Calculated properties

PBE+D3(BJ) predicts that Bi2Sb2Se3Te3 (space group Cm) (at 3 GPa) has a distance from Bi to its farthest first-shell neighbor of 3.207 Å and a volumetric change of -6.055 %. DFT-PBE gives ZnBi2O6 (space group Pmn21, orthorhombic) a distance from Bi to its farthest first-shell neighbor of 2.218 Å. DFT-PBE predicts that Ba2BiTaO6 (space group Pmm2, orthorhombic) (ε_biax = +1.5% in the (100) plane) has a distance from Bi to its farthest first-shell neighbor of 2.492 Å and a lattice strain Δd/d_0 of the (100) planes of -0.624 %. PBE+D3(BJ) predicts that Bi3SbTe6 (space group Cm, monoclinic) (ε_biax = +2% in the (100) plane) has a distance from Bi to its farthest first-shell neighbor of 3.256 Å and a lattice strain Δd/d_0 of the (100) planes of -2.209 %. DFT-PBEsol predicts that Bi4PO4I (space group C2/m) (+1% biaxial strain in the (010) plane) has a distance from Bi to its farthest first-shell neighbor of 2.427 Å and a lattice strain Δd/d_0 of the (010) planes of -0.615 %. PBE+D3(BJ) gives Bi2Sb2As3Br3 (space group Cm, monoclinic) (-2.4% uniaxial strain parallel to [010]) a distance from Bi to its farthest first-shell neighbor of 2.987 Å and an average strain perpendicular to the loading direction of 0.958 %. DFT-PBE predicts that BaSrBi (space group Imm2, orthorhombic) (ε_biax = -1.2% in the (100) plane) has a distance from Bi to its farthest first-shell neighbor of 3.804 Å and a lattice strain Δd/d_0 of the (100) planes of 0.656 %.